Task: estimate the LAK with a full core hole on r2SCAN geometries result for an O atom (neighbours Ga at 1.88 Å (which has 4 O), Ga at 1.89 Å (3 O), Ga at 1.92 Å (4 O); 3.01 Å from the defect) at an O vacancy (charge 0; the missing O was bonded to 1 In and 2 Ga; nearest metals Ga at 1.7 Å, In at 1.9 Å, Ga at 2.4 Å, In at 3.3 Å and Ga at 3.4 Å) in a-InGaZnO₄ obtained at a quenching rate of 3 K ps⁻¹ (1 eV broadening, energy scale calibrated to ZnO's measured peak) (remark: such values missed their lab check; a learned potential made the glass).
Answer: O K-edge absorption onset at a cross section of 0.25 Mb 532.46 eV, spectral centroid Ec of the oxygen K-edge absorption in the range 528 to 548 eV 538.87 eV, O K-edge NEXAFS peak position (1st of 3) 535.7 eV, hν at the 2nd of 3 O K-edge absorption maxima 537.5 eV and hν at O K-edge XAS peak 3 of 3 538.9 eV